[rVV10] Ta2W3S10 (Cm), sheet, 2 layers: near-Fermi-level density of states (DOS, window half-width ≈ 0.2 eV) = 0.350 states/eV per atom
[r2SCAN meta-GGA] (001)-oriented tetragonal CaIn2Ir4Sn4 surface (No. 121), 9.6 Å thick film (remark: doubtful): near-Fermi-level density of states (DOS, window half-width ≈ 0.2 eV) = 0.496 states/eV per atom
[BEEF-vdW] Al4CoGe2Y2, slab cut parallel to the (001) plane, thickness t ≈ 10 Å (ordered-cell indices), La substitution at the outermost Y sites: near-Fermi-level density of states (DOS, window half-width ≈ 0.2 eV) = 0.595 states/eV per atom
[DFT-LDA] (100)-oriented tetragonal CaY2Zn2 surface (No. 127), 12.3 Å thick film: near-Fermi-level density of states (DOS, window half-width ≈ 0.2 eV) = 1.202 states/eV per atom
[DFT (PBEsol)] (110)-oriented tetragonal Au5HfZn4 surface (No. 123), 6.6 Å thick film (remark: doubtful): near-Fermi-level density of states (DOS, window half-width ≈ 0.2 eV) = 0.483 states/eV per atom
[DFT (PBEsol)] (11-20)-oriented rhombohedral CN3Ti2V2 surface (No. 166), 4.4 Å thick film: near-Fermi-level density of states (DOS, window half-width ≈ 0.2 eV) = 0.594 states/eV per atom
[HSE06 hybrid DFT] Ca4SnP (P4/mmm), (101) surface, 4.1 Å film: near-Fermi-level density of states (DOS, window half-width ≈ 0.2 eV) = 0.548 states/eV per atom
[DFT (PBEsol)] (100)-oriented Rh2O3(II)-type Fe2O3 surface, 3.4 Å thick film: near-Fermi-level density of states (DOS, window half-width ≈ 0.2 eV) = 0.664 states/eV per atom, spin polarization around the Fermi energy = -63.31 %, maximum site-projected spin moment = 2.459 μB
[r2SCAN meta-GGA] (110)-oriented tetragonal Ag3Cu2 surface (No. 139), 5.9 Å thick film (remark: doubtful): near-Fermi-level density of states (DOS, window half-width ≈ 0.2 eV) = 0.325 states/eV per atom
[DFT (PBEsol)] (010)-oriented monoclinic Cu2NiTi surface (No. 11), 3.8 Å thick film: near-Fermi-level density of states (DOS, window half-width ≈ 0.2 eV) = 0.680 states/eV per atom
[GAM] (101)-oriented tetragonal Sc4Zn surface (No. 139), 12.7 Å thick film: near-Fermi-level density of states (DOS, window half-width ≈ 0.2 eV) = 1.552 states/eV per atom
[MGGAC] rhombohedral AlGaLaPd (No. 160): near-Fermi-level density of states (DOS, window half-width ≈ 0.2 eV) = 0.571 states/eV per atom, average electron speed at the Fermi level = 4.436 10⁵ m/s
[DFT (PBEsol)] (10-11)-oriented hexagonal Co6Sn6Ti surface (No. 191), 4.0 Å thick film: near-Fermi-level density of states (DOS, window half-width ≈ 0.2 eV) = 1.259 states/eV per atom, spin polarization around the Fermi energy = -27.00 %, maximum site-projected spin moment = 1.426 μB
[DFT (PBEsol)] tetragonal Au4Ni (No. 87): near-Fermi-level density of states (DOS, window half-width ≈ 0.2 eV) = 0.488 states/eV per atom
[r2SCAN meta-GGA] (010)-oriented monoclinic Co6FeGa3 surface (No. 11), 8.0 Å thick film: near-Fermi-level density of states (DOS, window half-width ≈ 0.2 eV) = 0.531 states/eV per atom, spin polarization around the Fermi energy = -31.11 %, maximum site-projected spin moment = 3.138 μB
[BEEF-vdW] Au2La, slab cut parallel to the (110) plane, approx. thickness 8 Å, Ag instead of the outermost Au: near-Fermi-level density of states (DOS, window half-width ≈ 0.2 eV) = 0.856 states/eV per atom
[HSE06 hybrid DFT] rutile IrO2: near-Fermi-level density of states (DOS, window half-width ≈ 0.2 eV) = 0.386 states/eV per atom
[TM] cubic CuMoTi2 (No. 225): near-Fermi-level density of states (DOS, window half-width ≈ 0.2 eV) = 0.814 states/eV per atom, average electron speed at the Fermi level = 3.390 10⁵ m/s
[HSE12s+SOC] (101)-oriented tetragonal Au3CaY2 surface (No. 123), 10.1 Å thick film: near-Fermi-level density of states (DOS, window half-width ≈ 0.2 eV) = 0.641 states/eV per atom
[vdW-DF] Sr3Ir2Ga4 (C2/m), (010) surface, 4.5 Å film: near-Fermi-level density of states (DOS, window half-width ≈ 0.2 eV) = 0.507 states/eV per atom
[HSE06 hybrid DFT] MnCo4 (I4/m), (100) surface, 8.2 Å film: near-Fermi-level density of states (DOS, window half-width ≈ 0.2 eV) = 0.172 states/eV per atom, spin polarization around the Fermi energy = 22.35 %, maximum site-projected spin moment = 4.147 μB
[DFT-LDA] tetragonal AgMgY2 (No. 123): near-Fermi-level density of states (DOS, window half-width ≈ 0.2 eV) = 1.115 states/eV per atom, average electron speed at the Fermi level = 2.567 10⁵ m/s
[DFT-LDA] (10-10)-oriented hexagonal As2MnSc6 surface (No. 189), 6.2 Å thick film: near-Fermi-level density of states (DOS, window half-width ≈ 0.2 eV) = 1.190 states/eV per atom
[HSE06 hybrid DFT] NaO3 (Imm2), (010) surface, 8.1 Å film: near-Fermi-level density of states (DOS, window half-width ≈ 0.2 eV) = 0.222 states/eV per atom